Computed values

With ωB97M-V//ωB97X-D3(BJ), we obtain for gaseous (CF3)2CHOH (name: hexafluoroisopropanol) a C 2p share of the extra electron's orbital in the rearranged anion of 36 %, a O 2p share of the extra electron's orbital in the rearranged anion of 33 %, a F 2p share of the extra electron's orbital in the rearranged anion of 15 %, a H 1s share of the extra electron's orbital in the rearranged anion of 11 % and a root-mean-square radius of the extra electron's orbital in the rearranged anion of 1.8 Å.